{"formula": "K2CrO3(SO4)", "sg": "P21/c, no. 14", "xc": "r2SCAN shifted to the HSE06 gap", "refractive index at 59° from [001] at a wavelength of 589 nm": 1.72, "refractive index for 589 nm light polarised parallel to the b-axis": 1.78, "n(589 nm) at 31° from the a axis": 1.79}
{"formula": "C16H18N2Zn", "sg": "P-1", "xc": "r2SCAN+rVV10 shifted to the HSE06 gap", "n(589 nm) at 38° from the a axis": 1.65, "refractive index at 589 nm in a direction 29° from the b axis": 2.02, "refractive index at 13° from [001] at a wavelength of 589 nm": 2.06}
{"formula": "Ba2NdMoO6", "sg": "P-1, no. 2", "xc": "r2SCAN+U shifted to the HSE06 gap", "refractive index at 589 nm in a direction 52° from the b axis": 2.26, "refractive index at 19° from [001] at a wavelength of 589 nm": 2.27, "n(589 nm) at 28° from the a axis": 2.32}
{"formula": "Sc4Hf3O12", "sg": "P-1, no. 2", "xc": "r2SCAN shifted to the HSE06 gap", "n(589 nm) at 60° from the a axis": 2.04, "n(589 nm) at 30° from the a axis": 2.07, "refractive index at 37° from [001] at a wavelength of 589 nm": 2.08}
{"formula": "Ba2CuMgMo2F14", "sg": "C2/c, no. 15", "xc": "r2SCAN+U shifted to the HSE06 gap", "n(589 nm) at 37° from the a axis": 1.60, "refractive index at 37° from [001] at a wavelength of 589 nm": 1.71, "refractive index for 589 nm light polarised parallel to the b-axis": 1.71}
{"formula": "C3H5F6FeN4O3P", "sg": "P-1, no. 2", "xc": "r2SCAN+rVV10 shifted to the HSE06 gap", "refractive index at 589 nm for light polarized nearly perpendicular to the ab plane": 1.73, "refractive index (589 nm, nearly ⊥ bc plane)": 2.05, "refractive index at 589 nm in a direction 7° from the b axis": 2.08}
{"formula": "YbAl2S4", "sg": "Cccm", "xc": "r2SCAN shifted to the HSE06 gap+SOC", "refractive index n along [100] at λ = 589 nm": 2.24, "refractive index for 589 nm light polarised parallel to the b-axis": 2.22, "n (E ∥ c, λ = 589 nm)": 2.21}
{"formula": "PuIrH3", "sg": "P-1, no. 2", "xc": "r2SCAN shifted to the HSE06 gap", "n(589 nm) at 27° from the a axis": 3.63, "refractive index at 589 nm in a direction 41° from the b axis": 3.76, "refractive index at 46° from [001] at a wavelength of 589 nm": 5.19}
{"formula": "LiCuVO4", "sg": "Imma", "xc": "r2SCAN shifted to the HSE06 gap", "refractive index n along [100] at λ = 589 nm": 2.19, "refractive index for 589 nm light polarised parallel to the b-axis": 2.26, "n (E ∥ c, λ = 589 nm)": 2.07}
{"formula": "SrTmCuSe3", "sg": "Cmcm", "xc": "r2SCAN shifted to the HSE06 gap", "refractive index n along [100] at λ = 589 nm": 2.77, "refractive index for 589 nm light polarised parallel to the b-axis": 2.68, "n (E ∥ c, λ = 589 nm)": 2.76}
{"formula": "RaSr4Cl10", "sg": "R-3m, no. 166", "xc": "r2SCAN+rVV10 shifted to the HSE06 gap", "n(E ⊥ c) at 589 nm": 1.71, "n (E ∥ c, λ = 589 nm)": 1.72}
{"formula": "C19H13CoNO5", "sg": "C2/c, no. 15", "xc": "r2SCAN+rVV10 shifted to the HSE06 gap", "refractive index at 7° from [001] at a wavelength of 589 nm": 1.69, "refractive index (589 nm, nearly ⊥ bc plane)": 1.82, "refractive index for 589 nm light polarised parallel to the b-axis": 2.20}
{"formula": "WMo3Te4Se4", "sg": "P3m1, no. 156", "xc": "r2SCAN+rVV10 shifted to the HSE06 gap", "n(E ⊥ c) at 589 nm": 4.94, "n (E ∥ c, λ = 589 nm)": 3.80}
{"formula": "Na3Mg2PaTe6", "sg": "C2/m, no. 12", "xc": "r2SCAN+rVV10 shifted to the HSE06 gap", "refractive index n for 589 nm light polarised normal to (001)": 2.78, "refractive index for 589 nm light polarised parallel to the b-axis": 3.12, "refractive index n along [100] at λ = 589 nm": 3.12}
{"formula": "TlMgVCl6", "sg": "C2/c, no. 15", "xc": "r2SCAN+U+rVV10 shifted to the HSE06 gap", "n(589 nm) at 24° from the a axis": 1.85, "refractive index for 589 nm light polarised parallel to the b-axis": 1.87, "refractive index at 25° from [001] at a wavelength of 589 nm": 1.90}
{"formula": "Zn2(SeO4)(TeO3)", "sg": "P21, no. 4", "xc": "r2SCAN shifted to the HSE06 gap", "refractive index for 589 nm light polarised parallel to the b-axis": 1.88, "refractive index at 17° from [001] at a wavelength of 589 nm": 1.88, "n(589 nm) at 28° from the a axis": 1.91}